orthorhombic W₃ReS₄Se₄ (#25), neutral selenium antisite on the tungsten site (Se_{W}) (site 1 of 3), 24-atom cell, from the pure elements | HSE06 (remark: doubtful: it includes the strain energy of another functional's geometry) | formation energy 6.02 eV
tetragonal V₂Ru₃ (#139), neutral missing ruthenium atom (Va_{Ru}) (4-fold site), 25-atom cell, V-rich | LAK (remark: doubtful: it includes the strain energy of another functional's geometry) | formation energy 0.76 eV
LaAgIn5 (P4/mmm), neutral La-on-Ag antisite, 28-atom cell, from the pure elements | vdW-DF-cx (remark: doubtful: it includes the strain energy of another functional's geometry) | formation energy 1.60 eV
tetragonal Cs₂NbClI₅ (#107), neutral missing iodine atom (v_{I}) (site 2 of 2), 36-atom cell, from the pure elements | LDA (remark: doubtful: it includes the strain energy of another functional's geometry) | formation energy 2.03 eV
W3MoRu12 (Pmm2), neutral W-on-Ru antisite (site 2 of 8), 32-atom cell, from the pure elements | PBEsol | formation energy 0.53 eV
K2Sc2Bi2Se (I4/mmm), neutral Se vacancy, 35-atom cell, from the pure elements | MACE-MPA-0 (machine-learned potential) | formation energy 3.47 eV
Ta4B3Sn (P63/mmc), neutral B vacancy (site 1 of 2), 48-atom cell, from the pure elements | r²SCAN | formation energy 1.90 eV
triclinic Mn₂RhSe₄ (#1), neutral missing selenium atom (v_{Se}) (next to 4 Mn and 1 Rh), 35-atom cell, from the pure elements | r²SCAN | formation energy 1.46 eV